DFT results

Crystal  Symmetry  System  experiment  Functional  Remark  E$_{vac}$ − E$_{CBM}$ [eV]
wurtzite InN  P63mc  (10-10) surface, 9.1 Å film  InN (P63mc): electron affinity 5.7 eV  DFT (LDA)  -  5.05
W$_{2}$S$_{3}$Se  Pm  nanosheet, 1L nanosheet  -  r2SCAN+rVV10  doubtful  3.96
SnPtSe$_{4}$  -  nanosheet, biaxially strained in-plane by -2%  -  DFT-HSE06  -  4.42
1T-Sc$_{2}$CCl$_{2}$  P-3m1  nanosheet, 1L nanosheet  -  r2SCAN+rVV10  -  5.00
CdHg2Zn2Te5  Imm2  (010) surface, 6.7 Å film  -  DFT-PBEsol  -  3.92
pyrite-type PtSb2  Pa-3  (001) surface, 13.1 Å film  -  DFT (LDA)  -  4.79
rh-indium(III) oxide  -  (0001) facet, 9.7 Å thick film  In2O3 (Ia-3): electron affinity 4.45 eV  HSE06@PBE  -  4.90
ZrSSe  Cm  nanosheet, 2 ML  -  r2SCANh  doubtful  5.14
In$_{3}$PAs$_{2}$  P3m1  (11-20) facet, 6.4 Å thick film  -  DFT-PBEsol  -  4.62
MgO  Fm-3m  (110) surface, 6.0 Å film  MgO (Fm-3m): electron affinity 1 eV  DFT-PBEsol  -  2.76
alpha-SnS  Pnma  sheet, 1 layer  SnS (Pnma): electron affinity 3.65 eV (single crystal, 300 K, XPS and IPES)  rVV10  -  3.26
AlBN2  Cm  (010) surface, 6.8 Å film  -  HSE06@PBE  -  2.37
TiWO$_{5}$  Pmn2$_{1}$  (100) facet, 5.7 Å thick film  -  DFT-PBEsol  -  5.40
In4Ga2TeSe5  -  sheet  -  DFT-r2SCAN  -  4.13
GeSi$_{3}$C$_{3}$Sn  P3m1  (11-20) facet, 6.7 Å thick film  -  revPBE  -  3.95
β-silicon nitride  -  (0001) facet, 4.4 Å thick film  Si3N4 (amorphous): electron affinity 2 eV  DFT-PBEsol  -  4.64
potassium chloride (KCl)  -  (110) facet, 6.8 Å thick film  KCl (Fm-3m): electron affinity 0.38 eV (single crystal, additively coloured crystal with K colloids, 300-450 C, assuming metal work function 2.2 eV, electronic conductivity temperature dependence)  PBE+D3(BJ)-ATM  -  1.53
ilmenite-type LiNbO3  R-3  (10-11) surface, 8.7 Å film  LiNbO3 (R3c): electron affinity 1.5 eV  DFT-PBE  -  3.67
BiSbSeTe$_{2}$  R3m  nanosheet, 2 ML  -  PBE+D3(BJ)  doubtful  4.44
ScInN2  P4/mmm  (110) surface, 6.9 Å film  -  r2SCAN+SOC  -  3.87
gallium arsenide (GaAs)  -  (110) facet, 10.1 Å thick film  electron affinity 4.07 eV (single crystal, (110) face, photoelectric threshold minus gap)  DFT-r2SCAN  -  4.15
Cd$_{5}$S$_{2}$Se$_{2}$Te  I-4m2  (100) facet, 8.6 Å thick film  -  r2SCAN+rVV10  -  4.17
monoclinic GaAlO3  C2/m  (100) surface, 17.7 Å film  -  HSE06@PBE  -  3.39
In$_{2}$NP  P3m1  (11-20) facet, 3.9 Å thick film  -  DFT-HSE06  -  3.50